low-density amorphous structure of InGaZnO4 at 5.24 grams per cubic centimetre, O atom (bonded to 2 Ga and 1 Zn; 2.51 Å from the defect) at interstitial H (charge -1; as a hydroxyl; nearest metals Ga at 2.5 Å, Ga at 2.7 Å, In at 2.7 Å, Ga at 3.3 Å and Zn at 3.3 Å)
functional: r2SCAN meta-GGA
remark: not checked against measurements; a learned potential made the glass; metals trap two of the electrons, and in HSE06 such forms are almost never as stable as charge +1; includes a lasting rearrangement of the glass; without the cell's charged background, about 0.2 eV higher per unit of positive charge; with the core hole its sign may differ
initial-state O 1s binding-energy shift (relative to its element's mean in the defect-free film): -0.27 eV
initial-state O 1s binding-energy shift (relative to the same atom without the defect): -0.52 eV

a-In–Ga–Zn–O with cation ratio In:Ga:Zn = 1:2:1, O atom (bonded to 1 In, 2 Ga and 1 Zn; to 1 In and 2 Ga without the defect; 3.65 Å from the defect) at interstitial H (charge -1; as a hydroxyl; nearest metals Zn at 2.3 Å, Ga at 2.4 Å, Zn at 2.9 Å, In at 2.9 Å and Ga at 3.0 Å)
functional: r2SCAN meta-GGA
remark: not checked against measurements; a learned potential made the glass; metals trap two of the electrons, and in HSE06 such forms are almost never as stable as charge +1; includes a lasting rearrangement of the glass; without the cell's charged background, about 0.2 eV higher per unit of positive charge; with the core hole its sign may differ
initial-state O 1s binding-energy shift (relative to its element's mean in the defect-free film): -0.17 eV
initial-state O 1s binding-energy shift (relative to the same atom without the defect): 0.02 eV

a-In–Ga–Zn–O with cation ratio In:Ga:Zn = 3:1:2, O atom (bonded to 1 In and 2 Ga; 2.85 Å from the defect) at an O vacancy holding two H (charge 0; as two H on metals; the missing O was bonded to 1 In, 1 Ga and 2 Zn; nearest metals Zn at 1.9 Å, Ga at 1.9 Å, Zn at 2.2 Å, In at 2.8 Å and Ga at 3.4 Å)
functional: r2SCAN meta-GGA
remark: not checked against measurements; a learned potential made the glass; with the core hole its sign may differ
initial-state O 1s binding-energy shift (relative to its element's mean in the defect-free film): 0.16 eV
initial-state O 1s binding-energy shift (relative to the same atom without the defect): -0.20 eV

amorphous In-Zn oxide (In:Zn = 1:1), O atom (bonded to 3 In and 1 Zn; 3.37 Å from the defect) at an O vacancy holding one H (charge +1; as H on metal; the missing O was bonded to 4 In; nearest metals In at 2.1 Å, In at 2.2 Å, In at 2.8 Å, Zn at 3.2 Å and In at 3.2 Å)
functional: r2SCAN meta-GGA
remark: not checked against measurements; a learned potential made the glass; includes a lasting rearrangement of the glass; without the cell's charged background, about 0.2 eV higher per unit of positive charge; with the core hole its sign may differ
initial-state O 1s binding-energy shift (relative to its element's mean in the defect-free film): 0.10 eV
initial-state O 1s binding-energy shift (relative to the same atom without the defect): -0.19 eV

non-crystalline Ga2O3, O atom (bonded to 3 Ga; 2.87 Å from the defect) at an O vacancy holding one H (charge +1; as H on metal; the missing O was bonded to 3 Ga; nearest metals Ga at 1.8 Å, Ga at 1.9 Å, Ga at 2.4 Å, Ga at 3.3 Å and Ga at 3.6 Å)
functional: r2SCAN meta-GGA
remark: not checked against measurements; a learned potential made the glass; without the cell's charged background, about 0.2 eV higher per unit of positive charge; with the core hole its sign may differ
initial-state O 1s binding-energy shift (relative to its element's mean in the defect-free film): -0.26 eV
initial-state O 1s binding-energy shift (relative to the same atom without the defect): 0.14 eV

amorphous Ga-Zn mixed oxide with a molar Ga-to-Zn ratio of 1:1, O atom (of a hydroxyl; neighbours Ga at 1.90 Å (which has 3 O), Zn at 1.96 Å (4 O); H at 1.008 Å; 1.01 Å from the defect) at interstitial H (charge -1; as a hydroxyl; nearest metals Ga at 2.2 Å, Ga at 2.4 Å, Zn at 2.4 Å, Zn at 2.6 Å and Zn at 2.7 Å)
functional: r2SCAN meta-GGA
remark: not checked against measurements; a learned potential made the glass; metals trap two of the electrons, and in HSE06 such forms are almost never as stable as charge +1; includes a lasting rearrangement of the glass; without the cell's charged background, about 0.2 eV higher per unit of positive charge; with the core hole its sign may differ
initial-state O 1s binding-energy shift (relative to its element's mean in the defect-free film): -0.03 eV
initial-state O 1s binding-energy shift (relative to the same atom without the defect): 0.53 eV

a-In–Ga–Zn–O with cation ratio In:Ga:Zn = 1:1:2, O atom (bonded to 2 Ga and 1 Zn; 1.90 Å from the defect) at interstitial H (charge +1; as a hydroxyl; nearest metals Ga at 2.5 Å, Zn at 2.6 Å, Zn at 2.6 Å, Ga at 2.7 Å and In at 2.7 Å)
functional: r2SCAN meta-GGA
remark: not checked against measurements; a learned potential made the glass; without the cell's charged background, about 0.2 eV higher per unit of positive charge; with the core hole its sign may differ
initial-state O 1s binding-energy shift (relative to its element's mean in the defect-free film): 0.23 eV
initial-state O 1s binding-energy shift (relative to the same atom without the defect): 0.28 eV

a-In–Ga–Zn–O with cation ratio In:Ga:Zn = 4:2:3, O atom (bonded to 1 In and 1 Ga; 3.06 Å from the defect) at interstitial H (charge -1; as H on metal; nearest metals In at 1.8 Å, Zn at 1.8 Å, Ga at 2.8 Å, In at 2.9 Å and Zn at 3.0 Å)
functional: r2SCAN meta-GGA
remark: not checked against measurements; a learned potential made the glass; usually not the lowest form at this charge; without the cell's charged background, about 0.2 eV higher per unit of positive charge; with the core hole its sign may differ
initial-state O 1s binding-energy shift (relative to its element's mean in the defect-free film): -0.53 eV
initial-state O 1s binding-energy shift (relative to the same atom without the defect): -0.01 eV

amorphous In-Ga-Zn oxide (In:Ga:Zn = 5:1:6), O atom (bonded to 1 In and 3 Zn; 3.33 Å from the defect) at an O vacancy holding one H (charge -1; as H on metal; the missing O was bonded to 1 In and 3 Zn; nearest metals Zn at 1.6 Å, Zn at 1.8 Å, In at 2.0 Å, Zn at 2.2 Å and Zn at 3.1 Å)
functional: r2SCAN meta-GGA
remark: not checked against measurements; a learned potential made the glass; it may ionize in a larger cell; metals trap two of the electrons, and in HSE06 such forms are almost never as stable as charge +1; without the cell's charged background, about 0.2 eV higher per unit of positive charge; with the core hole its sign may differ
initial-state O 1s binding-energy shift (relative to its element's mean in the defect-free film): 0.10 eV
initial-state O 1s binding-energy shift (relative to the same atom without the defect): 0.06 eV

amorphous In-Ga mixed oxide with a molar In-to-Ga ratio of 1:5, O atom (bonded to 1 In and 2 Ga; 3.24 Å from the defect) at interstitial H (charge +1; as a hydroxyl; nearest metals Ga at 2.4 Å, Ga at 2.5 Å, In at 2.5 Å, Ga at 2.8 Å and Ga at 2.9 Å)
functional: r2SCAN meta-GGA
remark: not checked against measurements; a learned potential made the glass; without the cell's charged background, about 0.2 eV higher per unit of positive charge; with the core hole its sign may differ
initial-state O 1s binding-energy shift (relative to its element's mean in the defect-free film): 0.14 eV
initial-state O 1s binding-energy shift (relative to the same atom without the defect): 0.49 eV

a-In–Ga–Zn–O with cation ratio In:Ga:Zn = 4:1:1, O atom (bonded to 1 In and 2 Ga; 3.94 Å from the defect) at an O vacancy (charge +2; the missing O was bonded to 2 In and 2 Zn; nearest metals In at 2.0 Å, Zn at 2.4 Å, In at 2.7 Å, Zn at 2.8 Å and In at 3.4 Å)
functional: r2SCAN meta-GGA
remark: not checked against measurements; a learned potential made the glass; includes a lasting rearrangement of the glass; without the cell's charged background, about 0.2 eV higher per unit of positive charge; with the core hole its sign may differ
initial-state O 1s binding-energy shift (relative to its element's mean in the defect-free film): -0.24 eV
initial-state O 1s binding-energy shift (relative to the same atom without the defect): -0.13 eV

amorphous In-Zn mixed oxide with a molar In-to-Zn ratio of 1:2, O atom (bonded to 2 In and 2 Zn; 3.71 Å from the defect) at interstitial H (charge +1; as a hydroxyl; nearest metals Zn at 2.3 Å, In at 2.6 Å, In at 2.8 Å, In at 2.9 Å and Zn at 3.2 Å)
functional: r2SCAN meta-GGA
remark: not checked against measurements; a learned potential made the glass; without the cell's charged background, about 0.2 eV higher per unit of positive charge; with the core hole its sign may differ
initial-state O 1s binding-energy shift (relative to its element's mean in the defect-free film): -0.15 eV
initial-state O 1s binding-energy shift (relative to the same atom without the defect): -0.04 eV

a-In–Ga–Zn–O with cation ratio In:Ga:Zn = 2:1:2, O atom (bonded to 1 In and 3 Zn; 3.68 Å from the defect) at interstitial H (charge +1; as a hydroxyl; nearest metals Ga at 2.3 Å, Ga at 2.3 Å, Zn at 2.7 Å, In at 2.8 Å and Zn at 3.0 Å)
functional: r2SCAN meta-GGA
remark: not checked against measurements; a learned potential made the glass; without the cell's charged background, about 0.2 eV higher per unit of positive charge; with the core hole its sign may differ
initial-state O 1s binding-energy shift (relative to its element's mean in the defect-free film): -0.21 eV
initial-state O 1s binding-energy shift (relative to the same atom without the defect): 0.06 eV

amorphous In-Ga-Zn oxide (In:Ga:Zn = 1:3:2), O atom (bonded to 1 In, 1 Ga and 1 Zn; 3.24 Å from the defect) at an O vacancy (charge +2; the missing O was bonded to 1 In and 2 Ga; nearest metals Ga at 2.3 Å, In at 2.3 Å, Ga at 2.8 Å, Ga at 3.2 Å and Ga at 3.2 Å)
functional: r2SCAN meta-GGA
remark: not checked against measurements; a learned potential made the glass; without the cell's charged background, about 0.2 eV higher per unit of positive charge; with the core hole its sign may differ
initial-state O 1s binding-energy shift (relative to its element's mean in the defect-free film): 0.09 eV
initial-state O 1s binding-energy shift (relative to the same atom without the defect): 0.09 eV

amorphous In-Ga oxide (In:Ga = 3:1), O atom (bonded to 3 Ga; 3.70 Å from the defect) at interstitial H (charge -1; as a hydroxyl; nearest metals In at 2.6 Å, Ga at 2.6 Å, In at 2.8 Å, In at 2.8 Å and In at 3.1 Å)
functional: r2SCAN meta-GGA
remark: not checked against measurements; a learned potential made the glass; it may ionize in a larger cell; metals trap two of the electrons, and in HSE06 such forms are almost never as stable as charge +1; includes a lasting rearrangement of the glass; without the cell's charged background, about 0.2 eV higher per unit of positive charge; with the core hole its sign may differ
initial-state O 1s binding-energy shift (relative to its element's mean in the defect-free film): -0.22 eV
initial-state O 1s binding-energy shift (relative to the same atom without the defect): -0.26 eV

a-In–Ga–Zn–O with cation ratio In:Ga:Zn = 3:1:1, O atom (bonded to 1 In, 1 Ga and 2 Zn; 3.54 Å from the defect) at interstitial H (charge -1; as a hydroxyl; nearest metals Ga at 2.5 Å, In at 2.7 Å, In at 3.0 Å, In at 3.0 Å and In at 3.3 Å)
functional: r2SCAN meta-GGA
remark: not checked against measurements; a learned potential made the glass; it may ionize in a larger cell; metals trap two of the electrons, and in HSE06 such forms are almost never as stable as charge +1; includes a lasting rearrangement of the glass; without the cell's charged background, about 0.2 eV higher per unit of positive charge; with the core hole its sign may differ
initial-state O 1s binding-energy shift (relative to its element's mean in the defect-free film): 0.54 eV
initial-state O 1s binding-energy shift (relative to the same atom without the defect): 0.07 eV

a-In–Ga–Zn–O with cation ratio In:Ga:Zn = 2:3:1, O atom (neighbours Ga at 1.83 Å (which has 4 O), Ga at 1.84 Å (4 O), Zn at 2.06 Å (4 O)), pristine, quenched model 1
functional: r2SCAN meta-GGA
remark: not checked against measurements; a learned potential made the glass
initial-state O 1s binding-energy shift (relative to its element's mean in the defect-free film): 0.16 eV

amorphous Ga-Zn mixed oxide with a molar Ga-to-Zn ratio of 2:1, O atom (bonded to 2 Ga and 2 Zn; 3.19 Å from the defect) at an O vacancy (charge +2; the missing O was bonded to 1 Ga and 2 Zn; nearest metals Ga at 1.9 Å, Zn at 2.9 Å, Ga at 2.9 Å, Zn at 3.0 Å and Zn at 3.1 Å)
functional: r2SCAN meta-GGA
remark: not checked against measurements; a learned potential made the glass; without the cell's charged background, about 0.2 eV higher per unit of positive charge; with the core hole its sign may differ
initial-state O 1s binding-energy shift (relative to its element's mean in the defect-free film): 0.57 eV
initial-state O 1s binding-energy shift (relative to the same atom without the defect): -0.35 eV

amorphous In-Zn mixed oxide with a molar In-to-Zn ratio of 1:3, O atom (bonded to 1 In and 4 Zn; 2.64 Å from the defect) at an O vacancy holding one H (charge -1; as H on metal; the missing O was bonded to 2 In and 2 Zn; nearest metals Zn at 1.8 Å, In at 2.0 Å, In at 2.3 Å, Zn at 2.4 Å and Zn at 3.3 Å)
functional: r2SCAN meta-GGA
remark: not checked against measurements; a learned potential made the glass; it may ionize in a larger cell; metals trap two of the electrons, and in HSE06 such forms are almost never as stable as charge +1; without the cell's charged background, about 0.2 eV higher per unit of positive charge; with the core hole its sign may differ
initial-state O 1s binding-energy shift (relative to its element's mean in the defect-free film): -0.16 eV
initial-state O 1s binding-energy shift (relative to the same atom without the defect): -0.03 eV